Calculated properties

(10-10)-oriented 2H-Au surface, 20.2 Å film; DFT (r2SCAN) (remark: doubtful: it includes the strain energy of another functional's geometry); surface formation energy 0.86 J/m² [experiment: Au (Fm-3m): mean surface energy = 1.39 J/m² (polycrystal)]